DFT results

The C_O–N_O center in monoclinic HfO2 (P2_1/c, no. 14) (charge 0, spin 1/2, on the O site with 4 Hf at a mean 2.20 Å and the O site with 3 Hf at a mean 2.08 Å, about C1 symmetry, nucleus: Hf with 6 O at 2.02 to 2.36 Å and 1 C at 2.31 Å, 2.31 Å from the atom with the most spin) was studied in hybrid DFT (HSE06) (remark: this charge is never the stable one; the isotropic part lacks core polarization), where its A_iso(¹⁷⁷Hf) equals -26.5 MHz and its axial part (A∥ − A_iso)/2 of the ¹⁷⁷Hf hyperfine tensor equals 1.88 MHz.
gaseous ScCl3(AsH3) (name: (arsine)trichloroscandium) was studied in r2SCAN-D4//ωB97X-D3(BJ) (remark: not checked against measurements), where its vertical ionization energy equals 10.29 eV, its adiabatic ionisation potential (AIP) equals 9.64 eV, its E(neutral) − E(anion) with both at the neutral equilibrium geometry equals 0.46 eV, its EA_ad equals 1.19 eV and its negative-ion vertical detachment energy equals 1.68 eV.
Within HISS, oxygen vacancy in amorphous mixed In–Zn oxide, metal ratio In:Zn = 1:1 (avg. over sites) (remark: a learned potential made the glass; leaves out levels buried in the valence band, so may be too shallow; some of its traps are shallow in r2SCAN, and may ionise in a larger cell) is found to have an Ed − EC (filled KS defect level), q = 0 of -1.38 eV.
A Zn atom (bonded to 4 O at 1.90 to 2.07 Å) in amorphous In-Ga-Zn oxide (In:Ga:Zn = 2:1:2) (defect-free, quenched sample 4) was studied in DFT (r2SCAN) (remark: such values missed their lab check; a learned potential made the glass), where its ⁶⁷Zn C_Q equals -23.7 MHz and its asymmetry ηQ of the quadrupole coupling tensor equals 0.32.
The reaction C4H10O3P* + H2O → BuPO3H2 + OH* at a full inhibitor layer of butylphosphonic acid (bound by BuPO3H2 → PC4H10O3* + ½ H2; 5.9 per nm²) on bare (110) face of molybdenum (supercell area 1.54 nm², p_gas = 10 Pa) was studied in transition-state theory on optB88-vdW//r2SCAN+rVV10 (remark: r2SCAN+rVV10 missed its lab check on layers' densities and losses; a higher saddle may lie on the way), where its log10(k_−1/s⁻¹) for the reverse step at 250 °C equals 12.4 and its log10 of the reactive sticking coefficient at 250 °C equals -10.9.
Within transition-state theory on PBEsol, a single Rh adatom on Rh(111) with Pb in a quarter of its top layer (remark: not checked against measurements; the added element's arrangement is assumed) is found to have a k_hop per path along the easiest direction (T = 25 °C) of 52 s⁻¹, a k_hop per path along the easiest direction (T = 100 °C) of 5900 s⁻¹, a k_hop per path along the easiest direction (T = 250 °C) of 1.3e+06 s⁻¹ and a k_hop per path along the easiest direction (T = 400 °C) of 2.6e+07 s⁻¹.
TiO2 in its rutile form (film orientation: (111), biaxial strain: 0%, SG: P42/mnm) was studied in r2SCAN+rVV10 (remark: not checked against measurements), where its relative contribution of O orbitals to the VB edge equals 0.97 and its Ti weight at the conduction band minimum (CBM) equals 0.96.
an O vacancy in amorphous InGaZnO4 of low density (4.75 g/cm³) (Fermi level at the conduction band minimum, against ½O2) was studied in DFT (r2SCAN) (remark: a learned potential made the glass; not checked against measurements), where its spread (σ) between samples of the formation energy at the lowest-energy site, charge state +2 equals 0.15 eV and its spread (σ) between samples of the formation energy at the lowest-energy site, charge state 0 equals 0.10 eV.
Within optB88-vdW//rev-vdW-DF2, C-adsorbed RhSi(011) (MnP-type, Si-terminated, axes b < a < c) (in-plane cell area 1.58 nm²) (remark: not checked against measurements; the surface itself rearranges; at best metastable in rev-vdW-DF2) is found to have an integral formation energy per adsorbate at 10.7 nm⁻², CH4(g)/H2(g) references of 2.96 eV.
Within HSE06 on r2SCAN geometries, a Zn atom (bonded to 4 O at 1.93 to 2.09 Å) in amorphous 1:1:2 indium-gallium-zinc oxide (quenched structure 2, no defects) (remark: such values missed their lab check; a learned potential made the glass; the sign means little, as η is near 1) is found to have a ⁶⁷Zn C_Q of -16.0 MHz.
Within PBEsol on HSE06 geometries, the N_i defect in wurtzite ZnO (P6_3mc, no. 186) (charge +1, spin 1, about Cs symmetry, nucleus: O with 4 Zn at 1.91 to 1.99 Å, 3.75 Å from the atom with the most spin, mean of 2 alike) is found to have a Fermi contact hyperfine coupling a_iso of ¹⁷O of -2.50 MHz, an axial component of the ¹⁷O hyperfine tensor, (A∥ − A_iso)/2 of -0.90 MHz, a quadrupolar coupling constant χ of oxygen-17 of -1.10 MHz and an integrated spin magnetization in the atom's Voronoi volume of 0.010 electrons.
tetragonal (P42/nmc) Hf0.5Zr0.5O2 co-doped with Gd on 3.12% and Ga on 3.12% of the cation sites, with compensating vacancies on 1.56% of the O sites (cell and ions relaxed to zero stress, single Hf15Zr15GdGaO63 SQS cell) was studied in DFT (r2SCAN) (remark: not checked against measurements; 4f levels left out), where its calculated band gap (counting any defect levels) equals 4.6 eV.
Within DFT (r2SCAN), Si-doped t-HfO2 (P42/nmc) with 6.25% cation substitution and 3.12% of O sites vacant, the vacancies left uncompensated (cell and ions relaxed to zero stress, single Hf30Si2O62 SQS cell) (remark: the same calculation in r2SCAN+rVV10 missed its lab check) is found to have a relative energy with respect to the ferroelectric Pca2_1 phase of 4.1 meV per formula unit.
Within DFT (r2SCAN), an ordered alloy formed by replacing 1 out of every 2 Si atoms with Ge in Si (Fd-3m, no. 227) (SiGe (F-43m), uncharged cell, stretched in the [111] direction with all other strains free to relax) is found to have a shortest interatomic distance d(Si–Ge) at the highest stress for pairs that were neighbours before straining of 2.43 angstrom and a length of the longest original Si–Ge bond at the stress maximum of 2.80 angstrom.
Within transition-state theory on rev-vdW-DF2//r2SCAN+rVV10, the reaction H* + H* → H2(g) (recombinative desorption) at facing atoms of two dimer rows (Ge-H and Ge-H) on otherwise clean silicon (001)-(2×1) surface (A = 2.36 nm² per surface cell) (remark: r2SCAN+rVV10 missed its lab check on barriers; a bare dimer is flat rather than buckled in some state; a state with two lone dangling bonds may have a lower, spin-polarized form) is found to have a log10(k/s⁻¹) at 400 °C of 2.0, a log10(k/s⁻¹) at 600 °C of 4.7, a log10(k/s⁻¹) at 800 °C of 6.3 and a log10(k/s⁻¹) at 1000 °C of 7.5.
atomic F on the hydroxylated monoclinic ZrO2(001) surface carrying 7.5 bridging OH groups per nm² (coverage of 0.93 nm⁻²) was studied in r2SCAN+rVV10 (remark: a bond of the surface opens), where its Bader charge on the adsorbate (net, positive for electron loss) equals -0.78 e, its vacuum level shift upon adsorption equals 0.02 eV and its magnitude of the net Hirshfeld spin moment on the adsorbate equals 0.00 Bohr magnetons.